Compound; Case; Theory; Remark; Result
reduced-density amorphous InGaZnO4 (ρ = 5.24 g cm⁻³); "Ga atom (bonded to 4 O; 3.79 Å from the defect) at an O vacancy (charge +2; the missing O was bonded to 1 In and 2 Zn; nearest metals Zn at 2.2 Å, In at 2.4 Å, Zn at 3.0 Å, Ga at 3.1 Å and Ga at 3.2 Å)"; LAK on r²SCAN geometries; "such values missed their lab check; a learned potential made the glass"; ⁷¹Ga NMR quadrupolar coupling parameter C_Q 20.7 MHz
hydroxylated α-cristobalite SiO2(101) with 4.9 single silanols per nm²; "reaction O-Mo(NtBu)2(NMe2)* + H → O-Mo(NtBu)2* + HNMe2 (ligand's removal by a hydrogen atom; following O-H* + Mo(NtBu)2(NMe2)2 → O-Mo(NtBu)2(NMe2)* + HNMe2; the grafted Mo is bonded to one O of the surface), surface supercell of 1.63 nm²"; HSE06-D3(BJ)//r²SCAN+rVV10; "not checked against measurements; the surface has already gained unpaired spins"; binding energy before reaction (negative if bound) -0.80 eV